First-principles data

cubic dysprosia, N atom occupying an O lattice site by HSE06 -> distance from the N atom to its nearest neighbour, O (charge +4) 1.35 Å, displacement of the N atom from the lattice site (charge +4) 2.18 Å